- Co(iPr-dad)2 adsorbed on Si-terminated CoSi2(111) precovered with 6.1 H per nm², 1.49 nm² cell, iPr-dad: 1,4-diisopropyl-1,4-diazabutadiene: r2SCAN+rVV10//rev-vdW-DF2 (remark: the same calculation in rev-vdW-DF2 missed its lab check on clean surfaces) chemisorption or physisorption energy (negative if bound) -1.42 eV, change in adsorbate binding energy from the clean surface (positive = weakened, negative = strengthened) 0.03 eV
- cyclo[CH₂CH₂CH₂CH₂CH₂CH₂] adsorbed on Si/Ti-terminated C54-TiSi₂(131) (axes a < b < c): optB88-vdW//rev-vdW-DF2 (remark: the same calculation in rev-vdW-DF2 missed its lab check) chemisorption or physisorption energy (negative if bound) -0.90 eV, formation energy w.r.t. CH₄(g) + H₂(g) 2.93 eV
- Ru(acac)3 adsorbed on Ru(0001) precovered with 5.7 CO per nm², 1.59 nm² cell, acac: acetylacetonate: rev-vdW-DF2 (remark: this method missed its lab check on clean surfaces) chemisorption or physisorption energy (negative if bound) -3.05 eV, change in adsorbate binding energy from the clean surface (positive = weakened, negative = strengthened) 0.10 eV
- Al(CH3)2Cl adsorbed on Al-terminated Al3Ta(110) precovered with 8.6 CH3O per nm², 1.4 nm² cell: rev-vdW-DF2 (remark: this method missed its lab check on clean surfaces; an adsorbed state may be short-lived; the layer has a lower arrangement that the search missed) chemisorption or physisorption energy (negative if bound) -0.48 eV
- HNMe2 adsorbed on hydroxylated α-Al2O3(0001), with 5.1 terminal OH and 5.1 bridging OH per nm², undissociated, 0.73 molecules/nm²: rev-vdW-DF2//r2SCAN+rVV10 (remark: not checked against measurements; at best metastable, as a reacted form is lower in r2SCAN+rVV10; a bond of the surface opens) E_slab+ads − E_slab − E_ads,free -1.23 eV
- Ni(CO)₄_ad on the NiAl(110) facet terminated by both Al and Ni and already bearing CO at a surface density of 4.3 nm⁻², in-plane cell area 0.94 nm²: r2SCAN+rVV10//rev-vdW-DF2 (remark: the same calculation in rev-vdW-DF2 missed its lab check on clean surfaces; an adsorbed state may be short-lived; it may split as it lands) chemisorption or physisorption energy (negative if bound) -1.84 eV, change in adsorbate binding energy from the clean surface (positive = weakened, negative = strengthened) 0.29 eV
- acetylacetone (enol) adsorbed on bare Ge(111), with adatoms and rest atoms (2×2), coverage 0.60 per nm², intact: ωB97M-V//r2SCAN+rVV10 (remark: the same calculation in r2SCAN+rVV10 missed its lab check) E_slab+ads − E_slab − E_ads,free -0.86 eV
- adsorption structure of SiH₃(NiPr₂) on bare, non-hydroxylated β-Si₃N₄(0001), undissociated, 0.67 molecules/nm²: HSE06-D3//r2SCAN+rVV10 (remark: not checked against measurements; the surface is metastable, as it has a lower form; at best metastable, as a reacted form is lower in r2SCAN+rVV10) E_slab+ads − E_slab − E_ads,free -1.99 eV
- SiMe3(NHSiMe3) adsorbed on fluorinated rutile SnO2(110), with 4.7 terminal F and 4.7 bridging F per nm², undissociated, 0.78 molecules/nm²: r2SCAN+rVV10 (remark: not checked against measurements; the gap nearly closes, so it's sensitive to the cell and method; depends on the slab's thickness) E_slab+ads − E_slab − E_ads,free -1.02 eV
- SiMe3(NMe2) adsorbed on AlN(10-10), with one NH2 on each top Al and one H on each top N, undissociated, 1.08 molecules/nm²: ωB97M-V//r2SCAN+rVV10 (remark: not checked against measurements) E_slab+ads − E_slab − E_ads,free -0.63 eV
- CH3CH(CH3)NCHCH3 adsorbed on Ni/Si-terminated NiSi(010) (axes b < a < c): optB88-vdW//rev-vdW-DF2 (remark: the same calculation in rev-vdW-DF2 missed its lab check) chemisorption or physisorption energy (negative if bound) -2.23 eV, formation energy E_f with respect to gaseous CH₄, NH₃ and H₂ 2.24 eV
- TaCl₅ on the bare tantalum (110) surface, undissociated, 0.81 molecules/nm²: rev-vdW-DF2 (remark: the same calculation in r2SCAN+rVV10 missed its lab check; at best metastable, as a reacted form is lower in r2SCAN+rVV10) E_slab+ads − E_slab − E_ads,free -4.78 eV
- Cu(acac)2 adsorbed on Al/Cu-terminated η2-CuAl(001) (axes b < c < a), acac: acetylacetonate: r2SCAN+rVV10//rev-vdW-DF2 (remark: the same calculation in rev-vdW-DF2 missed its lab check) chemisorption or physisorption energy (negative if bound) -4.57 eV, E_f (vs. Cu(s), CH₄(g), H₂O(g), H₂(g)) 8.51 eV
- Al(CH3CH(CH2)CH3)3 adsorbed on Al-terminated RuAl(100) precovered with 1.9 acac per nm², 1.61 nm² cell, acac: acetylacetonate: RPBE//rev-vdW-DF2 (remark: the same calculation in rev-vdW-DF2 missed its lab check on clean surfaces) chemisorption or physisorption energy (negative if bound) 1.89 eV
- Al(CH₃)₂Cl_ad on the CoAl(110) facet terminated by both Al and Co and already bearing CH₂CHCH₂ at a surface density of 3.3 nm⁻², in-plane cell area 0.91 nm²: rev-vdW-DF2 (remark: this method missed its lab check on clean surfaces) chemisorption or physisorption energy (negative if bound) -1.47 eV
- GeH₄ adsorbed on α-cristobalite SiO₂(101) with 4.9 F per nm², undissociated, 0.61 molecules/nm²: r2SCAN+rVV10 (remark: not checked against measurements) E_slab+ads − E_slab − E_ads,free -0.21 eV
- H2O2 adsorbed on Mo(110) precovered with 4.5 N(CH3)2 per nm², 1.12 nm² cell: rev-vdW-DF2 (remark: this method missed its lab check on clean surfaces) chemisorption or physisorption energy (negative if bound) -0.34 eV
- SiHCl₃ on Si-precovered (15.6 nm⁻²), Si-terminated NiSi₂(111), in-plane cell area 1.15 nm²: rev-vdW-DF2 (remark: this method missed its lab check on clean surfaces) chemisorption or physisorption energy (negative if bound) -0.34 eV, change in adsorbate binding energy from the clean surface (positive = weakened, negative = strengthened) 0.05 eV
- MoO2Cl2 adsorbed on bare 4H-SiC(11-20), coverage 0.93 per nm², intact: RPBE-D3//r2SCAN+rVV10 (remark: the same calculation in r2SCAN+rVV10 missed its lab check; partly dissociated, with a bond stretched by over 18%) E_slab+ads − E_slab − E_ads,free -4.16 eV
- B₂H₆ on the bare Cu₂O(111) surface, undissociated, 0.81 molecules/nm²: r2SCAN+rVV10 (remark: not checked against measurements; at best metastable, as a reacted form is lower in r2SCAN+rVV10) E_slab+ads − E_slab − E_ads,free -0.79 eV
- TaF5 adsorbed on bare monoclinic HfO2(-111), coverage 0.76 per nm², intact: rev-vdW-DF2//r2SCAN+rVV10 (remark: not checked against measurements; counts from the monomer, though the vapour can be largely dimers; at best metastable, as a reacted form is lower in r2SCAN+rVV10) E_slab+ads − E_slab − E_ads,free -3.01 eV
- CF₂CCHCCF on the (101) face of Al/Cu-terminated θ-CuAl₂: RPBE//rev-vdW-DF2 (remark: the same calculation in rev-vdW-DF2 missed its lab check) chemisorption or physisorption energy (negative if bound) -2.51 eV, formation energy E_f with respect to gaseous HF, CH₄ and H₂ 10.73 eV
- BCl3 adsorbed on GaN(10-10), with one NH2 on each top Ga and one H on each top N, coverage 1.01 per nm², intact: RPBE-D3//r2SCAN+rVV10 (remark: not checked against measurements) E_slab+ads − E_slab − E_ads,free -1.82 eV
- Si₃H₈ on Si-terminated tetragonal MoSi₂(112) with 6.5 preadsorbed Br atoms per nm², in-plane cell area 1.24 nm²: rev-vdW-DF2 (remark: this method missed its lab check on clean surfaces; the surface itself rearranges; the layer has a lower arrangement that the search missed) chemisorption or physisorption energy (negative if bound) -0.44 eV, change in adsorbate binding energy from the clean surface (positive = weakened, negative = strengthened) 0.11 eV